First-principles data

| Formula | Space group | Method | Remark | Result |
|---|---|---|---|---|
| ZnSeO4·H2O | C2/c | DFT (r2SCAN) | - | elastic constant C44 22.3 GPa; elastic constant C55 34.3 GPa; elastic constant C66 18.5 GPa; elastic constant C15 -22.5 GPa; elastic constant C25 -9.5 GPa; elastic constant C35 -11.9 GPa |
| CaF8K2Np | I-4m2 | DFT (r2SCAN) | - | minimum Np–F interatomic distance 2.29 Å; minimum Ca–F interatomic distance 2.42 Å; minimum K–F interatomic distance 2.60 Å |
| I7STa3 | P3m1 | r²SCAN+rVV10 shifted to the HSE06 gap | - | long-wavelength refractive index 2.85; ε_inf 8.13; index of refraction n for 589 nm light 2.77; zero-frequency electronic birefringence Δn(0) 0.315; optical anisotropy Δn (589 nm) 0.520; direct absorption onset at α = 1 μm⁻¹ 1.34 eV |
| CoPuSn | P-62m | DFT (r2SCAN) | - | Bader volume averaged over Pu sites 21.3 Å^3; Bader volume averaged over Co sites 16.7 Å^3; Bader volume averaged over Sn sites 22.6 Å^3 |
| InN2SZr4 | P-6m2 | DFT (r2SCAN) | - | elastic constant C11 252 GPa; elastic constant C12 107 GPa; elastic constant C13 104 GPa; elastic constant C33 272 GPa; elastic constant C44 104 GPa |
| Cl6INa | C2/c | r²SCAN+rVV10 | - | magnitude of the I quadrupole coupling constant 39.5 MHz; position of the highest-frequency peak in the iodine NQR spectrum 10.5 MHz |
| C2CrV | R-3m | DFT (r2SCAN) | metallic, and in good metals electrons carry most of the heat | longitudinal sound velocity v_L 9.65 km s⁻¹; transverse speed of sound 5.84 km s⁻¹; Debye velocity 6.45 km s⁻¹; Debye temperature (Θ_D) 927 K; κ_min 2.8 W/(m K) |
| CuFeSb | P4/nmm | DFT (r2SCAN) | - | minimum Fe–Cu interatomic distance 2.62 Å; minimum Cu–Sb interatomic distance 2.67 Å |